Formula	System	Theory	Remark	BE(C 1s) relative to E_vac of the surface prior to adsorption (single-line experimental calibration) [eV]
OH-terminated α-quartz SiO2(0001) with 9.7 OH nm⁻² as geminal silanols	C atom (in C12H33HfN4; bonded to 2 H, N and C; C-N 1.45 Å, C-C 1.53 Å; one of 3 alike) of reacted Hf(NEtMe)4 (turned into C12H33HfN4 (with H from the slab, on O)), areal coverage of 0.70 per square nanometer	r2SCAN ΔSCF on r2SCAN+rVV10 geometries	its lab check passed, but had no case like this; other products may be lower	290.65